DFT results

orthorhombic WRh(100) surface in Pmma, #51, film thickness 13.2 Å | PET-MAD-S 1.6 (machine-learned potential) | specific surface energy 2.8 J/m²
Na2ZrSe3 in C2/m, (010) surface, 6.0 Å film | DFT (r2SCAN) (remark: doubtful: it includes the strain energy of another functional's geometry) | specific surface energy 0.9 J/m²
rhombohedral CoNiCu2(11-20) surface in R3m, #160, film thickness 6.2 Å | hybrid DFT (HSE06) (remark: doubtful: it includes the strain energy of another functional's geometry) | specific surface energy 1.5 J/m²
tetragonal Ti4Nb4Zn(100) surface in I4/mmm, #139, film thickness 4.7 Å | DFT (PBEsol) | specific surface energy 2.2 J/m²
rhombohedral V2S3(10-11) surface in R-3c, #167, film thickness 9.3 Å | DFT (r2SCAN) | specific surface energy 0.9 J/m²
tetragonal MgV2Ir3(110) surface in P4/mmm, #123, film thickness 9.9 Å | DFT (PBEsol) | specific surface energy 2.6 J/m²
orthorhombic Co2Pd6Ni(100) surface in Fmmm, #69, film thickness 3.8 Å | hybrid DFT (HSE06) (remark: doubtful: it includes the strain energy of another functional's geometry) | specific surface energy 1.6 J/m²
tetragonal Co2PtSi2(100) surface in P4/mbm, #127, film thickness 13.2 Å | DFT (PBEsol) (remark: doubtful: a missing or small moment may come from starting with too little spin, or none) | specific surface energy 2.3 J/m²
cubic NaO3Cl(001) surface, film thickness 9.9 Å | r2SCAN+D3(BJ) | specific surface energy 0.3 J/m²
Ta8Sn in I4/mmm, (110) surface, 6.9 Å film | DFT (r2SCAN) | specific surface energy 3.1 J/m²
TlSe-type InGaSe2 in I4/mcm, (100) surface, 8.1 Å film | PET-MAD-S 1.6 (machine-learned potential) | specific surface energy 0.1 J/m²
AgP3O8 in C2/m, (110) surface, 8.2 Å film | hybrid DFT (HSE06) | specific surface energy 0.0 J/m²
NiNbP2 in P63/mmc, (11-20) surface, 8.4 Å film | r2SCAN+rVV10 | specific surface energy 2.3 J/m²
monoclinic BeZnS2(010) surface in Cm, #8, film thickness 5.4 Å | BEEF-vdW (remark: doubtful: it includes the strain energy of another functional's geometry) | specific surface energy 0.6 J/m²
monoclinic CaHOAt(010) surface in C2/m, #12, film thickness 8.3 Å | DFT (PBEsol) | specific surface energy 0.3 J/m²
Ga5As3Sb2 in I-4m2, (100) surface, 4.1 Å film | r2SCAN+rVV10+SOC (remark: doubtful: it includes the strain energy of another functional's geometry) | specific surface energy 0.6 J/m²
hexagonal Ni3C(11-20) surface in P6322, #182, film thickness 11.3 Å | DFT (PBEsol) | specific surface energy 2.6 J/m²
rhombohedral Sc3Rh4Zn(10-10) surface in R-3m, #166, film thickness 6.4 Å | DFT (PBEsol) | specific surface energy 2.1 J/m²
Ti2Rh in Cmcm, (001) surface, 6.5 Å film | r2SCAN+D3(BJ)-ATM (remark: doubtful: it includes the strain energy of another functional's geometry) | specific surface energy 2.3 J/m²
tetragonal InSnBi(100) surface in I4mm, #107, film thickness 3.6 Å | r2SCAN+SOC (remark: doubtful: it includes the strain energy of another functional's geometry) | specific surface energy 0.3 J/m²
triclinic TaNb3Mo(010) surface in P-1, #2, film thickness 10.3 Å | DFT (PBEsol) | specific surface energy 2.7 J/m²
cubic NbRuNiAl(110) surface in F-43m, #216, film thickness 10.7 Å | DFT (r2SCAN) | specific surface energy 2.0 J/m²
tetragonal In3Ga2Te5(110) surface in I4/mmm, #139, film thickness 6.1 Å | DFT (r2SCAN) | specific surface energy 0.1 J/m²
MnAl in Pm-3m, (110) surface, 14.4 Å film | HSE12s (remark: doubtful: it includes the strain energy of another functional's geometry) | specific surface energy 0.8 J/m²
hexagonal Sr2Mg6Zn3(10-10) surface in P-62m, #189, film thickness 7.4 Å | r2SCAN+D3(BJ)-ATM (remark: doubtful: it includes the strain energy of another functional's geometry) | specific surface energy 0.8 J/m²
LiAuC2 in P-6m2, (11-20) surface, 13.1 Å film | PET-OMat-S (machine-learned potential) | specific surface energy 0.2 J/m²
tetragonal Pt5NiGeSi2(100) surface in I-4m2, #119, film thickness 3.9 Å | vdW-DF2 (remark: doubtful: it includes the strain energy of another functional's geometry) | specific surface energy 0.9 J/m²
rhombohedral Hf2ZnC(11-20) surface in R-3m, #166, film thickness 6.5 Å | DFT (LDA) (remark: doubtful: it includes the strain energy of another functional's geometry) | specific surface energy 2.8 J/m²
Co4Ni in I4/m, (110) surface, 3.9 Å film | PBEsol+SOC | specific surface energy 3.1 J/m²
Si4C in I41/amd, (110) surface, 9.9 Å film | MACE-MPA-0 (machine-learned potential) | specific surface energy 1.1 J/m²
RhNi3 in Pm-3m, (111) surface, 8.2 Å film | DFT (LDA) (remark: doubtful: it includes the strain energy of another functional's geometry) | specific surface energy 2.4 J/m²
monoclinic RhAsP(001) surface in P21/c, #14, film thickness 5.5 Å | optB86b-vdW (remark: doubtful: it includes the strain energy of another functional's geometry) | specific surface energy 1.4 J/m²